crystal	space group	method	largest long-lived d-shell local moment in the paramagnetic state [Bohr magnetons]	maximum equal-time d-shell moment [Bohr magnetons]
MgNi4Sb	F-43m	PBEsol+DMFT	0.141	0.987